According to AM05, Sn2GeSiO8 (Cmm2) has a mean electron mass of 0.20 m_e.

At the GGA-PBE level, a 2D slab of Ge4S2SeTe shows a mean electron mass of 0.20 m_e.

According to GGA-PBE, TiSi2O6 (C222, #21) (at 4 GPa) (remark: doubtful) has a mean electron mass of 2.89 m_e.

According to PW91, a 2D slab of gallium(II) telluride (GaTe) has a mean electron mass of 0.28 m_e.

According to PBEsol+D3(BJ), ordered Mg0.5Hg0.5S (P-4m2, #115) has a mean electron mass of 0.15 m_e.

According to GGA-PBE, BaZrO2I2 (P4mm, #99) (in the SrZrO2I2 lattice) has a mean electron mass of 0.64 m_e.

At the GGA-PBEsol level, La3YO6 (Pm) (-0.5% biaxial strain in the (001) plane) shows a mean electron mass of 1.20 m_e.

According to PW91, KNaH4N2 (Pm, #6) (at 3 GPa) has a mean electron mass of 0.41 m_e.

At the optB88-vdW level, MgCu2SnS4 (I-4) (+1.5% uniaxial strain along [001]) shows a mean electron mass of 0.10 m_e.

At the GLLB-SC level, Pb5HgSTe5 (Cm) shows a mean electron mass of 0.33 m_e.

At the GGA-PBEsol level, lead metaniobate (PbNb2O6) (R3, #146) (+1% (0001) biaxial strain) (remark: doubtful) shows a mean electron mass of 5.65 m_e.

According to GGA-PBE, lanthanum tantalate (LaTaO4) (P2/c, #13) (remark: doubtful) has a mean electron mass of 1.83 m_e.